DFT results

crystal; symmetry; system; theory; work function Φ [eV]
AuAgCuIn; P3m1, trigonal; (11-20) surface, 7.5 Å thick layer; DFT (PBEsol); 4.37
Mg2Ir2Al; Immm, orthorhombic; (010) surface, 8.3 Å thick layer; v2-sregTM; 4.00
ScIrBi; F-43m, cubic; (110) surface, 11.3 Å thick layer; r2SCAN meta-GGA; 3.97
BaNiGa3; I4mm, tetragonal; (100) surface, 8.8 Å thick layer; DFT (PBEsol); 3.44